crystal; case; theory; remark; ω_harm [1/cm]
low-cristobalite SiO₂(101) (single-silanol coverage: 4.9 nm⁻²); "band of the Si-O stretch of OH bonded to Si (mixed with the motion of the slab's own bonds; one mode per cell) at the reacting site after the step O-HfCl3* + H2 → O-HfHCl2* + HCl (earlier: HfCl4 binds at O-H and loses Cl as HCl), simulation cell of 1.6 nm²"; DFT-PBEsol; "such values missed their lab check in r2SCAN+rVV10; the product may have lower forms"; 919